Calculated properties

Task: estimate the AM05 result for the (001) surface of RuSe2 in Pa-3 (9.0 Å film).
Answer: VBM depth below vacuum 4.76 eV

Task: estimate the DFT-PBEsol result for Cs$_{2}$Li$_{3}$I$_{5}$ in C2/m.
Answer: formation energy from the elements -1.51 eV atom⁻¹

Q: What does MACE-MPA-0 (machine-learned potential) give for Sr$_{3}$YAu$_{4}$Al$_{4}$ in Pm?
A: The bulk modulus K is 53 GPa.

Q: What does MACE-MPA-0 (machine-learned potential) give for a Se-on-O substitution (SeO) (site 4 of 4) in SnAl$_{4}$O$_{7}$ in Pmn2$_{1}$ (site fraction 1/28)?
A: The energy of substitution is 5.16 eV.

Task: estimate the r²SCAN+D3(BJ) result for Ag$_{2}$CdGeTe$_{4}$ in I$\bar{4}$ (remark: doubtful: it includes the strain energy of another functional's geometry).
Answer: formation energy from the elements -0.17 eV atom⁻¹

Q: What does vdW-DF2 give for a Ge-on-Ga substitution (GeGa) in Ti$_{4}$GaC$_{2}$S in P$\bar{6}$m2 (site fraction 1/4) (remark: doubtful: it includes the strain energy of another functional's geometry)?
A: The energy of substitution is -0.21 eV.

Q: What does DFT-r2SCAN give for a Pb-on-Sn substitution (PbSn) in La$_{2}$YSn in P4/mmm (x_Pb = 12.5%)?
A: The electronic density of states near the Fermi level (within about 0.4 eV) is 1.163 states/eV per atom.

Task: estimate the DFT-r2SCAN result for copper gallium telluride (CuGaTe$_{2}$) in P3m1 (remark: doubtful: the average over energy may be far from the value at the Fermi level itself, and can even change the other way).
Answer: electronic density of states near the Fermi level (within about 0.4 eV) 0.222 states/eV per atom

Q: What does DFT-r2SCAN give for the In$_{2}$AsBi (1 1 0) surface in I$\bar{4}$2d (4.6 Å thick film)?
A: The mean nearest-neighbour distance is 2.678 angstrom, the separation of the film's two opposite outermost atomic planes is 3.328 angstrom and the smallest interatomic separation is 2.602 angstrom.

Task: estimate the MACE-MPA-0 (machine-learned potential) result for Ta8Ru in I4/mmm.
Answer: formation energy from the elements -0.14 eV atom⁻¹

Q: What does HSEsol+SOC give for the (100) surface of BiSO in I4/mmm (7.8 Å film)?
A: The calculated band gap E$_{g}$ is 1.45 eV.

Q: What does rev-vdW-DF2 give for the CaMnSb$_{2}$ (1 0 0) surface in P4/nmm (10.7 Å thick film) (remark: not the ground state)?
A: The workfunction is 4.21 eV.

Task: estimate the DFT-r2SCAN result for a Ta-on-Mg substitution (TaMg) in geikielite (magnesium titanate) in R$\bar{3}$ (site fraction 1/14).
Answer: cell length a 5.070 angstrom, lattice parameter c 13.93 angstrom, avg. dopant–NN distance (6 neighbors) 2.005 angstrom and ΔV/V (per-atom volumes) 0.971 %

Task: estimate the DFT-PBEsol result for the MoCu$_{5}$ (1 1 0) surface in P4/mmm (3.6 Å thick film).
Answer: surface energy per unit area 1.99 J/m2

Q: What does WC give for AgGa$_{2}$AsSeS in C222$_{1}$ (remark: doubtful: it includes the strain energy of another functional's geometry)?
A: The formation energy from the elements is -0.38 eV atom⁻¹.

Task: estimate the DFT-r2SCAN result for a neutral H interstitial in Ba5Sr4 in I4/mmm (27-atom cell, Ba-rich).
Answer: formation enthalpy -0.81 eV